Simulation summary

## OH-terminated α-quartz SiO2(0001) with 9.7 OH nm⁻² as geminal silanols, O atom (in CH2O; bonded to C, and to Si of the surface; accepting an H bond from O) of reacted HCHO (turned into CH3O2 (with OH from the slab, on Si)), surface concentration Γ = 0.70 nm⁻²
PBEsol ΔSCF on r²SCAN+rVV10 geometries results
remark: its lab check passed, but had no case like this; other products may be lower
oxygen 1s ionisation energy referred to the adsorbate-free surface's vacuum level after calibration against a single measured line: 538.30 eV
O 1s relative binding energy (substrate line set to zero): 0.32 eV

## hydroxylated alpha-phase Al2O3 (0001) with 15.3 × 10¹⁴ bridging OH groups per cm², surface O atom (bonded to 2 Al, and to Hf of the adsorbate; accepting an H bond from O; level with the adsorbate-free surface's top heavy atom) beside the adsorbed product of the step O-H* + Hf(OtBu)4 → O-Hf(OtBu)3* + tBuOH, surface concentration Γ = 0.73 nm⁻²
r²SCAN ΔSCF on r²SCAN+rVV10 geometries results
remark: its lab check passed, but had no case like this; the product may have lower forms
oxygen 1s ionisation energy referred to the adsorbate-free surface's vacuum level after calibration against a single measured line: 533.55 eV
O 1s relative binding energy (substrate line set to zero): -0.69 eV
O 1s initial-state shift vs. the substrate line: -0.58 eV
core-hole screening contribution to the O 1s BE shift relative to the substrate signal: -0.11 eV

## (-111)-oriented monoclinic HfO2 after surface hydroxylation (2.3 × 10¹⁴ terminal and 2.3 × 10¹⁴ bridging OH groups/cm²), O atom (in C5HF6O2; bonded to C, and to Hf of the surface; one of 2 alike) of reacted hexafluoroacetylacetone (enol) (split into C5HF6O2 (on Hf) and H (on O)), surface concentration Γ = 0.76 nm⁻²
PBEsol ΔSCF on r²SCAN+rVV10 geometries results
remark: its lab check passed, but had no case like this; other products may be lower
oxygen 1s ionisation energy referred to the adsorbate-free surface's vacuum level after calibration against a single measured line: 537.22 eV
O 1s relative binding energy (substrate line set to zero): 1.87 eV